Within r2SCAN+U, NaFeTi3O8 (Cm) is found to have a b-axis hole mass mh,b of 2.5 m0, a m* of holes at 17° from the normal to (100) of 19 m0 and an effective mass of holes at 17° to the c-axis of 23 m0.

Ba3MgTaNbO9 (P3m1) was studied in r2SCAN, where its effective mass of holes in the a–b plane equals 2.1 m0 and its c-axis hole effective mass equals 2.2 m0.

haidingerite (CaHAsO4·H2O) was studied in r2SCAN+rVV10, where its b-axis hole mass mh,b equals 8.5 m0, its hole mass along the a-axis equals 24 m0 and its c-axis hole effective mass equals 44 m0.

KNaNp2Br8 (P-1) was studied in r2SCAN+rVV10, where its effective mass of holes at 6° to the c-axis equals 2.1 m0, its mh* (17° from b*) equals 12 m0 and its hole effective mass mh* at 15° from [100] equals 48 m0.

C24H34N4NiS4 (P-1) was studied in r2SCAN+rVV10, where its hole mass along the a-axis equals 11 m0.

Within r2SCAN+U, Sr2CoIrO6 (P-1) is found to have an effective mass of holes in the [1−10] direction of 2.0 m0, an effective mass of holes in a direction inclined at 16° to [111] of 3.4 m0 and an effective mass of holes in a direction inclined at 16° to [11−1] of 6.5 m0.

K3AgMnCl6 (R-3c) was studied in r2SCAN+U+rVV10, where its effective mass of holes in the a–b plane equals 9.8 m0 and its c-axis hole effective mass equals 11 m0.

BeGa2S4 (I-42m) was studied in r2SCAN, where its effective mass of holes in the a–b plane equals 1.1 m0 and its c-axis hole effective mass equals 1.0 m0.

Within r2SCAN+U, AcWO4 (C2/c) is found to have a hole effective mass mh* at 2° from [100] of 2.7 m0 and an effective hole mass along a direction tilted 2° from the normal to the a–b plane of 35 m0.

CrH2P3O10 (P21/c) was studied in r2SCAN+U, where its b-axis hole mass mh,b equals 5.9 m0 and its m* of holes at 14° from the normal to (100) equals 26 m0.

CsRbHfO3 (C2/c) was studied in r2SCAN, where its effective mass of holes at 12° to the c-axis equals 1.2 m0 and its m* of holes at 12° from the normal to (100) equals 7.2 m0.

Mg2(O2)F5 (Cmmm) was studied in r2SCAN, where its c-axis hole effective mass equals 4.3 m0.

Within r2SCAN, Cu2Mg3Si4O14 (C2/c) is found to have a c-axis hole effective mass of 3.2 m0 and a b-axis hole mass mh,b of 47 m0.

C18H10S2 (P2_1/c) was studied in r2SCAN+rVV10, where its b-axis hole mass mh,b equals 7.5 m0 and its effective hole mass along a direction tilted 20° from the normal to the a–b plane equals 44 m0.

CeCrTiO6 (P42nm) was studied in r2SCAN+U, where its effective mass of holes in the a–b plane equals 4.3 m0 and its c-axis hole effective mass equals 2.9 m0.

La3MnAlS7 (P6_3) was studied in r2SCAN, where its effective mass of holes in the a–b plane equals 5.2 m0 and its c-axis hole effective mass equals 5.2 m0.

Within r2SCAN, NdSb5O12 (R-3m) is found to have an effective mass of holes in the a–b plane of 1.6 m0 and a c-axis hole effective mass of 5.7 m0.

Within r2SCAN, NaCuSc2Se4 (Cmcm) is found to have a hole mass along the a-axis of 0.28 m0, a c-axis hole effective mass of 1.2 m0 and a b-axis hole mass mh,b of 2.6 m0.

Ba6SnGe2 (Immm) was studied in r2SCAN, where its c-axis hole effective mass equals 0.31 m0, its b-axis hole mass mh,b equals 0.75 m0 and its hole mass along the a-axis equals 20 m0.

Within r2SCAN+rVV10, monoclinic MnSb2S4 is found to have a hole effective mass mh* at 7° from [100] of 0.54 m0, a b-axis hole mass mh,b of 0.79 m0 and an effective hole mass along a direction tilted 7° from the normal to the a–b plane of 1.6 m0.

Within r2SCAN+rVV10, BaCuAsSe3 (P21/m) is found to have a b-axis hole mass mh,b of 0.43 m0 and a hole effective mass mh* at 7° from [100] of 13 m0.

Na3Bi3PaSe8 (R-3m) was studied in r2SCAN+rVV10, where its effective mass of holes in the a–b plane equals 34 m0.

Within r2SCAN+rVV10, C10H22Cl4N2Pd (P21/c) is found to have a c-axis hole effective mass of 5.0 m0 and a b-axis hole mass mh,b of 11 m0.

Within r2SCAN, CaCu2O3 (Pmmn) is found to have a hole mass along the a-axis of 0.41 m0, a b-axis hole mass mh,b of 11 m0 and a c-axis hole effective mass of 24 m0.